DFT results

Measurements on GeSe2 (P21/c) find a band gap of 2.5 eV (crystalline) and a density of 4.39 g/cm³ (layered, α-GeS2 type). At the HSE06+D3 level, β-GeSe₂ (P2₁/c, no. 14) shows a calculated smallest valence-to-conduction band separation at the same k-point of 2.44 eV, a ρ of 4.61 g/cc and a decomposition energy ΔEd (compound minus competing phases) of 17 meV per atom.
According to r²SCAN, tantalum beryllium boride (Ta₃Be₂B₄) (C2/m, no. 12) has a magnetization M of 0.0 μB per atom.
According to r²SCAN, Mg6HgIn (P-6m2) has a modulus of rigidity (G) of 20 GPa and a tensile modulus of 54 GPa.
According to r²SCAN, the (11-20) surface of Mg₃₂TeSe₂₅S₆ (P-6m2, no. 187) has a surface energy of 0.7 J m-2.
At the r²SCAN level, the (10-1) surface of calcium dysprosium oxide (Ca₃Dy₂O₆) (C2/m, no. 12) (remark: 4f levels left out) shows an ionization energy of 4.6 eV.
According to r²SCAN, actinium rhodium germanide (AcRh₂Ge) (Cmcm, no. 63) (slab: large) (remark: +0.03 eV on another face) has a ΔEad(H₂O) − ΔEad(NH₃) from DFT with r²SCAN of 0.30 eV.
At the r²SCAN level, H in an interstitial position in scandium titanium carbide (Sc₃Ti₆C₈) (P-31m, no. 162) shows an E_bind (single H interstitial) of 1.37 eV, an effective volume of one added hydrogen atom of -1.4 Å³ and a change in total cell magnetisation on addition of one hydrogen atom of -0.88 Bohr magnetons.
According to r²SCAN, sodium copper zirconium oxide (NaCu₃Zr₂O₆) (P6₃/mcm, no. 193) has a magnetization M of 0.0 μB per atom.
According to r²SCAN, BaHfGe₃O₉ (P321, no. 150) has a magnetization M of 0.0 μB per atom.
According to r²SCAN, the (001) surface of NaMo2O5 (P-1) has a surface energy of 0.4 J m-2.
According to r²SCAN, the (31-1) surface of Ca2Hf3O8 (C2/m) (remark: on (31−1), next to Hf and O) has a dissociative adsorption barrier of gas-phase H₂ (r2SCAN) of 0.51 eV, a r2SCAN E_act for H₂_ads dissociation of 0.67 eV, a r2SCAN saddle-point energy for H₂ dissociation of 0.51 eV and a r2SCAN energy of H₂ fragments coadsorbed on neighboring sites of 0.11 eV.
According to r²SCAN, MgTaIrZn (F-43m) has a ρ of 12.60 g/cc, a decomposition energy ΔEd (compound minus competing phases) of 130 meV per atom and a cohesion energy of 4.91 eV atom⁻¹.
According to r²SCAN, gallium fluoride (Ga₃F₈) (C2/c, no. 15) has a high-frequency dielectric constant ε∞ (r2SCAN) of 2.47.
At the r²SCAN level, Pb₂ZnSi₂O₇ (Fddd, no. 70) shows a magnetization M of 0.0 μB per atom.
According to HSE, Sr₁₂Ca₄BiAs₃Te₁₀ (R-3m, no. 166) has a calculated E_gap of 2.1 eV.
At the r2SCAN+rVV10 level, a neutral Be vacancy in PdCu2Be6 (Imma) (Be-rich) shows an E_form of 1.8 eV.
According to r²SCAN, the (201) surface of tetragonal LaOF has a surface energy of 0.8 J m-2.
At the r²SCAN level, the (001) surface of NiIr₂Zn₂GeSb (P4/nmm, no. 129) (slab: large) shows an energy of hydrogen adsorption with the regularized-restored SCAN (r²SCAN) functional of -0.38 eV, a *CO adsorption energy ΔE from r2SCAN of -0.03 eV and a ΔE(H*) − ΔE(CO*) computed with r2SCAN of -0.35 eV.
According to G₀W₀@r2SCAN, BeCO₃ (P3₁21, no. 152) has a calculated Eg^G₀W₀ of 10.07 eV.
At the r²SCAN level, the Ba-Ca-Pt-In compound BaCa₄Pt₂In (I4/mcm, no. 140) shows a surface energy for the energetically favored orientation and termination of 0.47 J m-2 and an electron work function for the energetically most favorable surface orientation and termination of 2.27 eV.
In experiments on WO3 (P21/c), the density is 7.16 g/cm³ (specific gravity). At the r2SCAN+U level, tungsten oxide (WO₃) (P2/c, no. 13) shows a ρ of 6.74 g/cc and a decomposition energy ΔEd (compound minus competing phases) of 7 meV per atom.
According to r²SCAN, Li₃PO₄ (P-43m, no. 215) has a K0 of 81 GPa.
At the r2SCAN+rVV10 level, strontium gold fluoride (SrAu₂F₈) (P2/c, no. 13) shows a decomposition energy ΔEd (compound minus competing phases) of 23 meV per atom.
According to r²SCAN, the Ta-Ag compound Ta₅Ag (C2/m, no. 12) has a ρ of 15.61 g/cc, a decomposition energy ΔEd (compound minus competing phases) of 27 meV per atom, a cohesion energy of 7.09 eV atom⁻¹ and an electronic density of states at the Fermi level N(EF) of 1.05 per eV per atom.